Calculated properties

FeTi2SbO8 (#12) by r2SCAN+U, with PBEsol+U's ε∞ -> highest vibration at Γ, with the longitudinal shift 797 cm⁻¹
Na10Cu5Ti4SnO20 (#12) by r2SCAN+U, with HSE06's ε∞ -> highest vibration at Γ, with the longitudinal shift 680 cm⁻¹, static birefringence 3.78
Na6Cu3Ti2GeO12 (P-1) by r2SCAN+U, with HSE06's ε∞ -> highest vibration at Γ, with the longitudinal shift 678 cm⁻¹, static birefringence 2.88
Na4CrSbO6 (#5) by r2SCAN+U, with HSE06's ε∞ -> highest vibration at Γ, with the longitudinal shift 652 cm⁻¹
FeNbO4 (ferric niobate) (#12) by r2SCAN+U, with HSE06's ε∞ -> highest vibration at Γ, with the longitudinal shift 1005 cm⁻¹, static birefringence 0.91
Gd2WO6 (P212121) by r2SCAN, with HSE06's ε∞ -> highest vibration at Γ, with the longitudinal shift 839 cm⁻¹
CaCoTi2O6 (R3) by r2SCAN+U, with HSE06's ε∞ -> highest vibration at Γ, with the longitudinal shift 779 cm⁻¹, largest principal refractive index 2.21
Cu3VO6 (Cmc21) by r2SCAN+U, with HSE06's ε∞ -> highest vibration at Γ, with the longitudinal shift 1004 cm⁻¹, largest principal refractive index 2.40
Gd5Sc3O12 (P-1) by r2SCAN, with HSE06's ε∞ -> highest vibration at Γ, with the longitudinal shift 683 cm⁻¹
GdTiMoO6 (Pna21) by r2SCAN+U, with HSE06's ε∞ -> highest vibration at Γ, with the longitudinal shift 841 cm⁻¹, largest principal refractive index 2.39
NiTa2O6 (nickel tantalate) (#150) by r2SCAN+U, with HSE06's ε∞ -> highest vibration at Γ, with the longitudinal shift 887 cm⁻¹, largest principal refractive index 2.29
GdB3O6 (gadolinium metaborate) (#12) by r2SCAN, with HSE06's ε∞ -> highest vibration at Γ, with the longitudinal shift 1555 cm⁻¹
LiO3 (lithium ozonide) (#44) by r2SCAN, with HSE06's ε∞ -> highest vibration at Γ, with the longitudinal shift 1103 cm⁻¹, polar coupling factor 1/ε∞ − 1/ε0 0.222
BeVF4 (#63) by r2SCAN+rVV10, with HSE06's ε∞ -> highest vibration at Γ, with the longitudinal shift 985 cm⁻¹, total width of the hyperbolic ranges 461 cm⁻¹
Ba3NiO4 (R-3) by r2SCAN+U, with HSE06's ε∞ -> highest vibration at Γ, with the longitudinal shift 619 cm⁻¹, width of negative permittivity between 30 and 330 cm⁻¹ 111 cm⁻¹
Na4MgFe3(PO4)4 (#2) by r2SCAN+U, with HSE06's ε∞ -> highest vibration at Γ, with the longitudinal shift 1161 cm⁻¹, polar coupling factor 1/ε∞ − 1/ε0 0.275